triclinic Hf$_2$S$_8$SeTe (P$\bar{1}$, #2) by SevenNet-l3i5+D3(BJ) (machine-learned potential) -> volume 21.1 Å^3/atom
monoclinic KLu$_2$NbO$_6$ (C2/m, #12) by r2SCAN meta-GGA -> volume 13.4 Å^3/atom